First-principles data

When Co(acac)3 adsorbed on Co/Si-terminated CoSi(100) precovered with 10.2 H per nm² (1.56 nm² cell, acac: acetylacetonate) is calculated with RPBE//rev-vdW-DF2 (remark: the same calculation in rev-vdW-DF2 missed its lab check on clean surfaces; it binds differently on the clean surface), the change in adsorption energy relative to the clean surface (positive = weaker binding) is -0.40 eV.
When one impact of a neutral 25 eV Ar atom on (101) α-cristobalite SiO2 with an OCH3 density of 4.9 nm⁻² (normally incident, straight-line path 2.00 Å from one H at a height of 1.9 Å above the top and 1.51 Å from a second H at a height of 0.6 Å above the top, T_s = 0 K, depth positive into the host from its highest atom, negative above) is calculated with r2SCAN molecular dynamics (remark: the total energy wasn't well conserved; one trajectory, not a mean), the projectile KE after 1.2 fs is 25.01 eV, the projectile KE after 7.1 fs is 24.96 eV, the projectile KE after 13 fs is 24.70 eV, the projectile KE after 19 fs is 24.05 eV, the projectile KE after 25 fs is 22.90 eV and the projectile KE after 31.1 fs is 21.45 eV.
We ran HSE06 on r2SCAN geometries on an O atom (bonded to 3 Ga; 3.31 Å from the defect) at an O vacancy holding two H (charge +2; as one H on metal and a hydroxyl; the missing O was bonded to 2 In and 1 Ga; nearest metals Ga at 1.9 Å, In at 2.3 Å, In at 2.4 Å, In at 3.4 Å and Ga at 3.5 Å) in amorphous ternary oxide containing indium and gallium in a mole ratio of 1 to 2 (remark: such values missed their lab check; a learned potential made the glass; includes a lasting rearrangement of the glass) and found that its NQCC C_Q for ¹⁷O is 6.59 MHz.
When Fe_Si in 4H-carborundum in P63mc, no. 186 (hexagonal Si site, spin moment 4 μB in charge state 0 and 5 μB in charge state -1) is calculated with r2SCAN + one-dimensional multiphonon theory with HSE06 coupling (remark: from an extrapolated curve; other routes probably dominate; such values missed their lab check badly, and real capture can be far faster), the hole capture cross-section σ_p at 300 K via direct multiphonon emission, defect charge q = -1 before capture is 1.3e-15 cm².
We ran r2SCAN+rVV10//rev-vdW-DF2 on atomic Cl adsorbed on Si-terminated NiSi2(111) precovered with 5.2 Cl per nm² (1.15 nm² cell) (remark: the same calculation in rev-vdW-DF2 missed its lab check on clean surfaces) and found that its E_ads (negative if bound) is -3.41 eV and its change in adsorption energy relative to the clean surface (positive = weaker binding) is 0.26 eV.
When the reaction Ru(hfac)2(CO)2* → Ru(CF3C(O)CC(CF3)O)(hfac)(CO)2* + H* on Ru(0001) precovered with 3.8 NH per nm² (1.59 nm² cell, hfac: hexafluoroacetylacetonate) is calculated with RPBE//rev-vdW-DF2, the transition-state energy relative to that on the clean surface, both referenced to the gas phase is 0.69 eV.
We ran rev-vdW-DF2//r2SCAN+rVV10 on the reaction Sn* + 4 F* + 2 SiI4(g) → Sn vacancy + SnF2I2(g) + 2 SiFI3(g) at a top Sn atom (originally bonded to 6 F) on SnF4(001) (1.65 nm² cell) (remark: r2SCAN+rVV10 missed its lab check on which materials etch) and found that its overall reaction energy per atom removed is 0.87 eV.
When a surface Ti atom (bonded to 5 N, and to In of the adsorbate; 0.1 Å below the adsorbate-free surface's top heavy atom; one of 2 alike) beside the adsorbed product of the step InMe2* → InMe* + Me* (earlier: InMe3 dissociates at its bond to Me) on bare TiN(100) (coverage 0.86 per nm²) is calculated with r2SCAN ΔSCF on r2SCAN+rVV10 geometries (remark: its lab check passed, but had no case like this; the program warned about the relaxation's electronic state; the product may have lower forms), the Ti 2p3/2 relative binding energy (substrate line set to zero) is -0.02 eV, the Ti 2p3/2 CLS in the initial-state approximation, relative to the substrate peak is -0.02 eV and the final-state contribution to the Ti 2p3/2 core-level shift relative to the substrate peak is 0.00 eV.
When the H-transfer step from adsorbed CH2CHCH(CH2)O to the Rh(100) surface, CH2CHCH(CH2)O* → CH2CCH(CH2)O* + H* is calculated with harmonic transition-state theory on rev-vdW-DF2 (remark: this method missed its lab check on barriers), the log₁₀ of the forward rate constant k_f (s⁻¹) at 200 °C is 6.5, the log₁₀ of the forward rate constant k_f (s⁻¹) at 300 °C is 7.7, the log₁₀ of the forward rate constant k_f (s⁻¹) at 400 °C is 8.6 and the log10 k_b (s⁻¹ per site, unit coverages) at 300 °C is 7.6.
When the reaction NiCp(NO)* + H* → Ni(NO)* + CpH* on Al/Ni-terminated NiAl(110) precovered with 10.7 H per nm² (0.94 nm² surface supercell) is calculated with harmonic transition-state theory on optB88-vdW//rev-vdW-DF2 (remark: the same calculation in rev-vdW-DF2 missed its lab check on clean surfaces' barriers; the layer rearranges into a higher form than its reference, and a lower one may exist; the path's real top is probably higher; the barrier may be too low, as DFT didn't follow the whole path; a lower path may have been missed; only an estimate, as no saddle converged; may be too fast, as any rise to the separated fragments isn't counted), the log10 k_fwd (s⁻¹ per site, unit coverages) at 200 °C is -7.1, the log10 k_fwd (s⁻¹ per site, unit coverages) at 300 °C is -3.2 and the log10 k_fwd (s⁻¹ per site, unit coverages) at 400 °C is -0.4.
We ran ωB97X-D3(BJ) on the reactant complex of the gas-phase ligand exchange Sc(C2H5)Br2 + Zn(C2H5)2 → Sc(C2H5)2Br + Zn(C2H5)Br (singlet) and found that its relative entropy at 298 K and 1 bar (vs. separated reactants) is -210.9 J/(mol K), its internuclear distance R(Sc–Zn) of the additional bond between the two reactant fragments is 2.61 Å, its bond order (Mayer) of the additional Sc···Zn bonding interaction between the reactants is 0.16, its internuclear distance R(Sc–C) of the additional bond between the two reactant fragments is 2.61 Å, its bond order (Mayer) of the additional Sc···C bonding interaction between the reactants is 0.20 and its internuclear distance R(Sc–H) of the additional bond between the two reactant fragments is 2.24 Å.
When an ordered monolayer of C6H6O (R-OH → RO* + H*, R = phenyl, H* on a surface anion) on pristine anatase TiO2(101) (molecules packed at 2.58 per nm², 1 to a cell) is calculated with rev-vdW-DF2 (remark: not checked against measurements), the ΔE_rxn per molecule (vs uncoated surface + gas, negative if favourable) is -1.24 eV and the area-normalised energy of reaction between the uncoated substrate and the vapour (negative when exothermic) is -3.2 eV/nm².
When a nearest-neighbor Na_Cu–Na_Cu pair in red copper oxide in Pn-3m, no. 224 (charge 0, atom: O with 3 Cu at 1.83 to 1.86 Å and 2 Na at 2.20 to 2.41 Å, 1.8 Å from the defect) is calculated with HSE06 ΔSCF on r2SCAN geometries (remark: such values missed their lab check), the O 1s core-electron binding energy shift (ΔCEBE) relative to the pristine lattice is -0.68 eV.
When Si(111)-(2×2) with adatoms and rest atoms and 7.8 HBr nm⁻² adsorbed on the initially clean surface (surface unit cell of 1.53 nm²) is calculated with r2SCAN+rVV10 (remark: a rebuilt layer, which a real surface needn't reach; this method missed its lab check on level shifts), the E_HOMO of the slab's top half (vs. vacuum level) is -5.75 eV and the lowest unoccupied eigenvalue of the upper half of the slab, aligned to the vacuum level is -4.39 eV.
We ran HSE06 on r2SCAN geometries on an In atom (bonded to 5 O; 3.59 Å from the defect) at interstitial H (charge -1; as a hydroxyl; nearest metals In at 2.6 Å, Ga at 2.7 Å, In at 2.8 Å, Ga at 2.8 Å and In at 2.8 Å) in amorphous phase of In-Ga-Zn-O with 2:2:1 cation stoichiometry (remark: such values missed their lab check, which had only other elements; a learned potential made the glass; metals trap two of the electrons, and in HSE06 such forms are almost never as stable as charge +1; includes a lasting rearrangement of the glass) and found that its quadrupole coupling constant C_Q of ¹¹⁵In is 300 MHz.
We ran TASK on a Ge vacancy near the SiO2/strained Si0.5Ge0.5(001) interface (in-plane lattice parameter of Si) (z = 9.1 Å into Si0.5Ge0.5, with z = 0 at interface 2, site surrounded by 2 Ge and 2 Si nearest neighbours) (remark: one site in one model; a nearby site is lower; a lower state of another sort isn't counted; not converged with the cell's size; the same calculation in HSE06 missed its lab check) and found that its (-1/-2) charge transition level above the VBM of Si0.5Ge0.5 is 0.33 eV.
When gaseous Mo(CH3)Br3 is calculated with ωB97M-V//ωB97X-D3(BJ) (remark: the singlet is spin-contaminated, so the true gap may be twice this), the E_S − E_T is 36.8 kJ/mol.
We ran ωB97X-D3(BJ) on the first-order saddle point on the gas-phase protolysis pathway from SiH(CH3)(OH)2 + H2O to SiH(OH)3 + CH4 (singlet pathway) and found that its imaginary-mode wavenumber (magnitude) is 1314 cm^-1, its internuclear distance R(Si–H) of the additional bond between the two reactant fragments is 1.81 Å, its bond order (Mayer) of the additional Si···H bonding interaction between the reactants is 0.15 and its Σq_Hirshfeld (atoms of reactant 1) is -0.01 e.
When a C atom (bonded to 2 H, C and Al; C-C 1.54 Å, C-Al 2.00 Å) of intact adsorbed AlEt3 on clean monoclinic ZrO2(-111) surface (adsorption density 0.75 nm⁻²) is calculated with r2SCAN ΔSCF on r2SCAN+rVV10 geometries (remark: not checked against measurements), the carbon 1s core-electron binding energy shift (ΔCEBE) from C bonded to 2 H, C and Al in an isolated Al(C₂H₅)₃ molecule is -0.92 eV, the initial-state C 1s CLS referenced to C bonded to 2 H, C and Al in AlEt3 vapor is 0.28 eV and the ΔE_FS, final-state C 1s shift relative to C with 2 H, C and Al neighbours in free triethylaluminium is -1.20 eV.
When O at an interstitial site in amorphous In-Ga-Zn oxide (In:Ga:Zn = 3:2:1 at. ratio) (charge -2, as an oxide ion, with O bonded to Zn at 1.98 Å, In at 2.08 Å, In at 2.17 Å) is calculated with DFT-r2SCAN (remark: a learned potential made the glass), the highest harmonic wavenumber of the defect with the host atoms frozen is 557 cm^-1 and the net charge on that O (Bader partitioning) is -1.29 e.
We ran r2SCAN+rVV10 on polar orthorhombic (Pca21) Hf0.5Zr0.5O2 with Se on 3.12% of the anion sites (σ = 0, Hf16Zr16O62Se2 SQS (one configuration), homogeneous P reversal through P4_2/nmc) (remark: the tetragonal structure is distorted) and found that its transition-state cell volume normalised by the number of cation sites is 35.07 Å^3 and its calculated VBM–CBM gap (at the transition state) is 2.67 eV.
We ran DFT-r2SCAN on interstitially incorporated Cr in amorphous Si3N4 (q = +3, ensemble mean over amorphous models, lowest-energy site in each) (remark: this method missed its lab check; a learned potential made the glass; the guest binds to a flaw of the glass in some cells) and found that its nearest-neighbour distance from Cr is 1.94 Å.
When a surface Ga atom (bonded to 4 O; 4.7 Å below the adsorbate-free surface's top heavy atom) beside the adsorbed product of the step O-Sn(OMe)3* + H2O → O-Sn(OH)(OMe)2* + MeOH (earlier: Sn(OMe)4 monomer binds at O-H and loses OMe as MeOH) on amorphous InGaZnO4 with 6.9 OH per nm² (coverage 0.86 per nm²) is calculated with HSE06 ΔSCF on r2SCAN+rVV10 geometries (remark: its lab check passed, but had no case like this; one small patch, and a learned potential made the glass; the surface is metastable, as it has a lower form; its calibration, in a metal, may not carry over; the product may have lower forms), the Ga 2p3/2 binding energy (referenced to the vacuum level of the adsorbate-free surface, calibrated to one measured line) is 1121.81 eV.
When 4H-SiC:Be (P63mc, [Be] = 3.0×10²¹ cm⁻³, 6.25% of C sites) (r2SCAN cell dimensions of the dopant-free crystal, periodic neutral dopants, k site 4-fold coordinated by Si, local point group 3m, spin-orbit effects excluded) is calculated with TASK on r2SCAN geometries (remark: not checked against measurements; another form is close in energy, and other methods may prefer it; the conduction band edge is ill-defined), the change in energy on doping of the lowest minority-spin level arising from the splitting of the conduction band edge is -0.012 eV, the spectral weight of the lowest level of the split conduction band edge (minority spin) is 49 %, the ΔE on doping, 2nd-lowest split CBM level (minority spin) is 0.428 eV, the CBM spectral weight in the second lowest of its split levels (minority spin) is 26 %, the shift on doping of the third-lowest level of the split conduction band edge (minority spin) is 0.584 eV and the w_3 of the split conduction band minimum (minority spin) is 17 %.